First-principles data

* CrNb4N5 in I4/m: v2-sregTM D(E) averaged from about 0.2 eV below to about 0.2 eV above E_F 0.388 states/eV per atom, spin polarization near E_F 20.53 %, highest spin magnetic moment among all atomic sites 2.591 μ_B
* Ti3CuAl2 in P2/m, (001) surface, 6.8 Å film: r2SCAN+D3(BJ)-ATM D(E) averaged from about 0.2 eV below to about 0.2 eV above E_F 1.111 states/eV per atom
* L12 Cu3Au, (311) slab, 4.5 Å thick film: LDA D(E) averaged from about 0.2 eV below to about 0.2 eV above E_F 0.327 states/eV per atom
* AgPd6Mn2 in C2/m, (100) slab, 8.2 Å thick film: r2SCAN+rVV10 (remark: not the ground state) D(E) averaged from about 0.2 eV below to about 0.2 eV above E_F 0.620 states/eV per atom, spin polarization near E_F -20.70 %, highest spin magnetic moment among all atomic sites 4.397 μ_B
* Cu5Mg in C2/m, (100) slab, 7.8 Å thick film: SG4 D(E) averaged from about 0.2 eV below to about 0.2 eV above E_F 0.319 states/eV per atom
* AlAgAu2 in P4/mmm, (110) slab, 6.6 Å thick film: PBEsol (remark: doubtful) D(E) averaged from about 0.2 eV below to about 0.2 eV above E_F 0.272 states/eV per atom
* CuAg3 in P-6m2, (11-20) slab, 5.6 Å thick film: HSEsol D(E) averaged from about 0.2 eV below to about 0.2 eV above E_F 0.312 states/eV per atom
* AgSr5O6 in C2/m, (010) slab, 5.3 Å thick film: r²SCAN D(E) averaged from about 0.2 eV below to about 0.2 eV above E_F 0.311 states/eV per atom
* Ti2RuNi2Al5 in P4/mmm, (101) surface, 11.4 Å film: r2SCAN+rVV10 D(E) averaged from about 0.2 eV below to about 0.2 eV above E_F 0.629 states/eV per atom
* Pd5Zn2Al in I4/mmm: PBEsol D(E) averaged from about 0.2 eV below to about 0.2 eV above E_F 0.301 states/eV per atom, arithmetic mean of the Voigt and Reuss shear moduli 60.72 GPa, Young's modulus (Voigt–Reuss–Hill average) 163.7 GPa, stiffness matrix element C11 245.3 GPa, stiffness matrix element C12 133.1 GPa, stiffness matrix element C13 161.2 GPa
* Sn3Au3Ca in P21/m, (010) slab, 4.7 Å thick film: PBEsol (remark: doubtful) D(E) averaged from about 0.2 eV below to about 0.2 eV above E_F 0.305 states/eV per atom
* Zn2AgLa in Pnma, (001) slab, 15.3 Å thick film: BLYP D(E) averaged from about 0.2 eV below to about 0.2 eV above E_F 0.759 states/eV per atom
* Ta2CSeTe in P3m1: r2SCAN+D3(BJ) D(E) averaged from about 0.2 eV below to about 0.2 eV above E_F 0.194 states/eV per atom
* Zr4TaN4 in I4/m, (001) surface, 6.9 Å film: HSE06 D(E) averaged from about 0.2 eV below to about 0.2 eV above E_F 0.388 states/eV per atom
* Zn5PtY6 in Cmmm, (010) slab, 7.4 Å thick film: HSE12s D(E) averaged from about 0.2 eV below to about 0.2 eV above E_F 0.775 states/eV per atom
* BaIrNiAs2 in I-4m2: r²SCAN D(E) averaged from about 0.2 eV below to about 0.2 eV above E_F 0.864 states/eV per atom